Calculated properties

La2Sc2HfZrPt4 (C222), +4.5% shear strain between [100] and [001] by r2SCAN+SOC -> density of states within about 0.2 eV of the Fermi level 0.845 states/eV per atom
cobalt sesquioxide (Cmcm, no. 63) by DFT (r2SCAN) (remark: not the ground state) -> volume 8.5 Å³/atom
BiScZn (I4/mmm, no. 139) by PET-MAD-S 1.6 (machine-learned potential) -> bulk modulus 59 GPa
C4H4N2O3 (P-1), at 1.5 GPa by r2SCAN+D4 -> mean electron effective mass 2.03 m_e
BaGa2Ir (Cmmm, no. 65) by DFT (PBEsol) -> density of states within about 0.2 eV of the Fermi level 0.623 states/eV per atom, energy relative to the Cmcm structure 94.67 meV/atom
BiInO8Ta2 (I-4, no. 82) by hybrid DFT (HSE06) -> density 9.092 g/cm³, mean distance to the nearest neighbour 1.955 Å, lattice constant a 5.198 Å, lattice constant c 11.00 Å, mean distance from the Ta site to its 4 nearest neighbours 1.879 Å
Hf2PtS6 (P-3m1) by vdW-DF3-opt1 -> formation energy -1.33 eV/atom
CdBe3S3Se (Pmm2) by TASK -> theoretical smallest direct gap 3.990 eV